formula	space group	functional	result
TbPtAl	Pnma	r2SCAN	first-neighbor distance r(Pt–Al) 2.59 Å; first-neighbor distance r(Tb–Pt) 2.85 Å
TiPt	Cmcm	r2SCAN	first-neighbor distance r(Ti–Pt) 2.60 Å
Rb2Cu2MnS4	P42/mcm	r2SCAN	first-neighbor distance r(Mn–S) 2.25 Å; first-neighbor distance r(Cu–S) 2.33 Å; first-neighbor distance r(Rb–S) 3.43 Å
WMnRu2	Fm-3m	r2SCAN	first-neighbor distance r(Mn–Ru) 2.65 Å; first-neighbor distance r(W–Ru) 2.65 Å
C8H8Cl2N4Zn	Ccce	r2SCAN+rVV10	first-neighbor distance r(C–H) 1.08 Å; first-neighbor distance r(C–N) 1.33 Å; first-neighbor distance r(Zn–N) 2.18 Å; first-neighbor distance r(Zn–Cl) 2.42 Å
C15H17NO2	P-1	r2SCAN+rVV10	first-neighbor distance r(H–O) 0.99 Å; first-neighbor distance r(C–H) 1.08 Å; first-neighbor distance r(C–O) 1.27 Å; first-neighbor distance r(C–N) 1.35 Å; nearest-neighbour C–C distance 1.37 Å
Sc2NiIrGa4	Amm2	r2SCAN	first-neighbor distance r(Ni–Ga) 2.44 Å; first-neighbor distance r(Ir–Ga) 2.53 Å; first-neighbor distance r(Sc–Ni) 2.70 Å; first-neighbor distance r(Sc–Ir) 2.75 Å
CaPdP	P-6m2	r2SCAN	first-neighbor distance r(Pd–P) 2.35 Å; first-neighbor distance r(Ca–Pd) 3.13 Å
NbCoNiIn	F-43m	r2SCAN	first-neighbor distance r(Co–In) 2.67 Å; first-neighbor distance r(Nb–Ni) 2.67 Å
Fe2Cr3O12	P21/c	r2SCAN+U	first-neighbor distance r(Cr–O) 1.63 Å; first-neighbor distance r(Fe–O) 1.96 Å
SrZr(PO4)2	P-1	r2SCAN	first-neighbor distance r(P–O) 1.50 Å; first-neighbor distance r(Zr–O) 2.03 Å; first-neighbor distance r(Sr–O) 2.55 Å
La3Pd3Pt	Imm2	r2SCAN	first-neighbor distance r(Pd–Pt) 2.67 Å; nearest-neighbour Pd–Pd distance 2.79 Å; first-neighbor distance r(La–Pd) 2.97 Å; first-neighbor distance r(La–Pt) 3.05 Å